Lu2VO5 (lutetium vanadium oxide) [Cmcm, no. 63] was studied in r2SCAN+U, where its ΔH_f equals -3.30 eV atom⁻¹.

Within r2SCAN+rVV10, silicon ditelluride (SiTe2) [P21/c, no. 14] is found to have a ΔH_f of -0.08 eV atom⁻¹.

tin (Sn) [P42/ncm, no. 138] was studied in DFT (r2SCAN), where its ΔH_f equals 0.04 eV atom⁻¹. Experiment gives Sn (grey, Fd-3m) a formation enthalpy of -2.09 kJ/mol (298 K, relative to white Sn).

Within DFT (r2SCAN), MoGa2B (molybdenum gallium boride) [Cmmm, no. 65] is found to have a ΔH_f of -0.12 eV atom⁻¹.

MoMn2C [Pnma] was studied in DFT (r2SCAN), where its ΔH_f equals 0.04 eV atom⁻¹.

Within r2SCAN+U, Mn(SO4)(OH) [C2/c, no. 15] is found to have a ΔH_f of -1.64 eV atom⁻¹.

Within r2SCAN+rVV10, TiCoZnSb2 (titanium cobalt zinc antimonide) [P21/m, no. 11] is found to have a ΔH_f of -0.26 eV atom⁻¹.

Within DFT (r2SCAN), PbGeO4 [P2/c, no. 13] is found to have a ΔH_f of -1.36 eV atom⁻¹.

Within DFT (r2SCAN), Y4B [Cmcm] is found to have a ΔH_f of -0.17 eV atom⁻¹.

Ca4SnO5 (calcium tin oxide) [P2/m, no. 10] was studied in DFT (r2SCAN), where its ΔH_f equals -2.81 eV atom⁻¹.

GaCrMoTe4 [P3m1] was studied in r2SCAN+rVV10, where its ΔH_f equals -0.22 eV atom⁻¹.

Within DFT-PBEsol, the Ni-Pd-Cu-Au compound NiPd2CuAu4 [P4/mmm, no. 123] is found to have a ΔH_f of -0.03 eV atom⁻¹.

Within DFT (r2SCAN), YMoN2 (yttrium molybdenum nitride) [P4/mmm, no. 123] is found to have a ΔH_f of -1.20 eV atom⁻¹.

Sr5PtC2S2 [Cmcm, no. 63] was studied in DFT (r2SCAN), where its ΔH_f equals -1.12 eV atom⁻¹.

Within DFT (r2SCAN), Sc5Nb3Fe6Be9Al [R3m] is found to have a ΔH_f of -0.10 eV atom⁻¹.

Within DFT (r2SCAN), U2ZnGa3 [P63/mmc] is found to have a ΔH_f of -0.30 eV atom⁻¹.

Within r2SCAN+rVV10, Y2ZnNiSe5 (yttrium zinc nickel selenide) [Cmc21, no. 36] is found to have a ΔH_f of -1.39 eV atom⁻¹.

Within r2SCAN+rVV10, RuIrTeO6 [P42nm, no. 102] is found to have a ΔH_f of -1.01 eV atom⁻¹.

Pd9Te (palladium telluride) [Cmmm, no. 65] was studied in DFT (r2SCAN), where its ΔH_f equals -0.09 eV atom⁻¹.

Within DFT (r2SCAN), CrWN2 [Cmcm] is found to have a ΔH_f of -0.62 eV atom⁻¹.

ErZrSbO5 [C2/m, no. 12] was studied in r2SCAN+rVV10, where its ΔH_f equals -3.13 eV atom⁻¹.

Within DFT (r2SCAN), the Sc-Mn compound Sc4Mn [C2/m, no. 12] is found to have a ΔH_f of 0.02 eV atom⁻¹.

Sc2GaTiO5 (scandium gallium titanium oxide) [Cm, no. 8] was studied in r2SCAN+U, where its ΔH_f equals -3.22 eV atom⁻¹.

Tl2Sn2TaO5 [P4mm] was studied in DFT (r2SCAN), where its ΔH_f equals -1.73 eV atom⁻¹.